{"formula": "solid Cr(C10H9)2 (C10H9 has SMILES Cc1cc2cccc[c-]2c1)", "case": "molecular crystal, SG P21/c, 2 f.u./primitive cell", "xc": "rev-vdW-DF2", "remark": "this method missed its lab check on differences between like compounds; melting and decomposition are ignored; this method overstates metal-organics' vapor pressures, on average over tenfold; this functional's sublimation energies depend on the pseudopotentials", "log₁₀[p_vap(25 °C)/Pa]": -3.5, "log₁₀[p_vap(100 °C)/Pa]": 0.6, "log₁₀[p_vap(150 °C)/Pa]": 2.5, "log₁₀[p_vap(200 °C)/Pa]": 3.9, "temperature for a sublimation pressure of 1 Torr [K]": 413}